First-principles data

diamond-cubic Ge, C<sub>i</sub> center, net spin 1 μB at charge +1 and 0 μB at charge 0 / HISS (remark: the spin is unsure; such values missed their lab check) / lattice relaxation energy in charge state +1, starting from the relaxed structure of charge state 0 0.15 eV / Huang–Rhys factor S for relaxation in charge state +1 from the geometry of charge state 0 7.1 / effective vibrational quantum ħΩ at charge +1 along the generalized coordinate Q between charge states +1 and 0 21 meV / lattice relaxation energy in charge state 0, starting from the relaxed structure of charge state +1 0.14 eV / Huang–Rhys factor S for relaxation in charge state 0 from the geometry of charge state +1 6.8 / effective vibrational quantum ħΩ at charge 0 along the generalized coordinate Q between charge states +1 and 0 21 meV
adsorbate-free Ru(0001), O atom (bonded to H and C) of intact adsorbed tBuCOOH, coverage 0.99 per nm² / r²SCAN on r²SCAN+rVV10 geometries / Bader charge on O in the ground state -1.22 e / Bader atomic charge q(O) in the core-hole final state, hole charge counted -0.81 e / ΔN<sub>Bader</sub> of the adsorbate (core-hole state minus ground state, overestimates charge transfer) 0.62
iron–platinum neutral-atom pair in isolation, lowest electronic state found, head-on collision, by centre-of-mass energy / scalar-relativistic r²SCAN (remark: not checked against measurements) / distance of closest approach at 300 eV 0.859 Å / distance of closest approach at 1000 eV 0.648 Å / distance of closest approach at 3000 eV 0.4715 Å
amorphous Si<sub>36</sub>F<sub>8</sub>O<sub>68</sub> representing fluorosilicate glass (SiOF) with 7 at.% F, reaction Si-O + HCl → Si-Cl + H-O of one molecule with one Si-O bond, at one 1.6 Å bond picked as typical, with the attacked Si bonded to 3 O and 1 F, and the leaving O to 2 Si at an angle of 136° to the bond / rev-vdW-DF2 on r²SCAN+rVV10 geometries (remark: barely checked against measurements; the glass is a bond-switching model; probably about 0.2 eV too low, to judge by coupled cluster on molecules; the highest of 2 saddles) / barrier height ΔE‡ relative to the infinitely separated molecule and glass 1.64 eV / energy barrier relative to the most stable pre-reaction complex at the bond 0.71 eV